[PBEsol] Ti3AlC [R-3m, no. 166], Cd_Al, site fraction 1/7: density of states within about 0.4 eV of the Fermi level = 0.644 states/eV per atom
[WC] Ti4Ru [P-1, no. 2]: density of states within about 0.4 eV of the Fermi level = 1.267 states/eV per atom
[HISS] TiTa2B4 [Immm]: density of states within about 0.4 eV of the Fermi level = 0.146 states/eV per atom
[r2SCAN+rVV10] Pd3Se4 [R-3m, no. 166]: density of states within about 0.4 eV of the Fermi level = 0.378 states/eV per atom